Within SOGGA, MgPt2In in P4/mmm is found to have a resistivity times mean free path, ρλ (in the basal plane) of 17.41 10⁻¹⁶ Ω m² and a resistivity times mean free path, ρλ (along c) of 7.302 10⁻¹⁶ Ω m².

Within r²SCAN, Hf2Mo in I4/mmm (on the lattice of Nb2Mo) is found to have a resistivity times mean free path, ρλ (in the basal plane) of 5.558 10⁻¹⁶ Ω m² and a resistivity times mean free path, ρλ (along c) of 9.235 10⁻¹⁶ Ω m².

Within GAM, Y2CuSn in P4/mmm (on the lattice of Y2AgSn) (remark: doubtful: it relaxed to a cell whose proportions differ from the given one's by over 8%) is found to have a resistivity times mean free path, ρλ (in the basal plane) of 16.24 10⁻¹⁶ Ω m² and a resistivity times mean free path, ρλ (along c) of 19.48 10⁻¹⁶ Ω m².

tetragonal germanium arsenide was studied in PBEsol, where its resistivity times mean free path, ρλ (in the basal plane) equals 7.737 10⁻¹⁶ Ω m² and its resistivity times mean free path, ρλ (along c) equals 49.32 10⁻¹⁶ Ω m².

Within PBEsol, alpha-diplatinum silicide (+1% uniaxial strain along [001]) is found to have a resistivity times mean free path, ρλ (in the basal plane) of 16.82 10⁻¹⁶ Ω m², a resistivity times mean free path, ρλ (along c) of 6.280 10⁻¹⁶ Ω m², an energy relative to the unstrained cell of 0.907 meV/atom and a uniaxial stress, positive in tension of 1.835 GPa.

Within r²SCAN, CaScSe2 in R-3m is found to have a resistivity times mean free path, ρλ (in the basal plane) of 14.91 10⁻¹⁶ Ω m² and a resistivity times mean free path, ρλ (along c) of 26.30 10⁻¹⁶ Ω m².

palladium (-1.5% biaxial strain in the (111) plane) was studied in r²SCAN, where its resistivity times mean free path, ρλ (in the basal plane) equals 3.962 10⁻¹⁶ Ω m², its resistivity times mean free path, ρλ (along c) equals 5.347 10⁻¹⁶ Ω m², its energy relative to the unstrained cell equals 5.454 meV/atom and its mean in-plane stress, positive in tension equals -4.354 GPa.

Ca2Pt3Ag in R-3m was studied in PBEsol, where its resistivity times mean free path, ρλ (in the basal plane) equals 14.08 10⁻¹⁶ Ω m², its resistivity times mean free path, ρλ (along c) equals 15.49 10⁻¹⁶ Ω m², its Poisson's ratio (Hill average) equals 0.309, its longitudinal speed of sound in a polycrystal equals 4.222 km/s, its transverse speed of sound in a polycrystal equals 2.218 km/s and its elastic Debye temperature equals 277.5 K.